Calculated properties

bare Cu(111) versus AlN(0001), with NH₂ on three in four of the top Al atoms and NH₃ on the rest, initial uptake of trichloro(cyclopentadienyl)hafnium with no inhibitor, precursor pressure at the surface 10 Pa by transition-state theory on optB88-vdW//r2SCAN+rVV10 (no better than guessing on published processes) (remark: r2SCAN+rVV10 missed its lab check on sticking probabilities; first steps on ideal surfaces, not a film's selectivity; the limits are for a further step that takes 1 s or no time; this approach missed its lab check on selectivity) → lower limit of log10 of the uptake rate on Cu(111) over that on AlN (150 °C) 3.4, lower limit of log10 of the uptake rate on Cu(111) over that on AlN (250 °C) 0.7, lower limit of log10 of the uptake rate on Cu(111) over that on AlN (350 °C) -1.1, upper limit of log10 of the uptake rate on Cu(111) over that on AlN (150 °C) 12.3, upper limit of log10 of the uptake rate on Cu(111) over that on AlN (250 °C) 11.0, upper limit of log10 of the uptake rate on Cu(111) over that on AlN (350 °C) 9.8